formula; case; method; remark; A_iso(¹¹⁵In) [MHz]; axial hyperfine parameter b for indium-115 (with A∥ = a + 2b) [MHz]
bixbyite In2O3; N-vacancy pair (N_O–V_In), charge 0, spin 1, on the In site with 6 O at a mean 2.19 Å, about C1 symmetry, nucleus: In with 5 O at 2.12 to 2.16 Å, 3.42 Å from the atom with the most spin; PBEsol on HSE06 geometries; the isotropic part lacks core polarization; 48.1; 4.04